With DFT (LDA), we obtain for hexagonal MoW₃Se₈ (P6̄m2) (+2% axial strain in the [112̄0] direction) (remark: doubtful) an electron band mass of 0.57 m₀. With DFT-PBEsol, we obtain for cubic FePd₃ (Pm3̄m) (in the unit cell of Co₃Fe) a Debye temperature from elastic constants of 556.2 K. Calculations on orthorhombic NbTi₂ZrHfN₅ (Imm2) (+1% axial strain in the [010] direction) with DFT-PBEsol yield a V/N of 11 Å3/atom. With PBE+rVV10L, we obtain for orthorhombic GaCr₃B₄ (Pmmm) (+1.2% biaxial strain parallel to (001)) an electronic DOS in a window of about ±0.2 eV centered on the Fermi energy of 0.580 states/eV per atom, an E_strained − E_unstrained of 3.797 meV per atom and an average of the two in-plane principal stresses (tension taken as positive) of 5.919 GPa.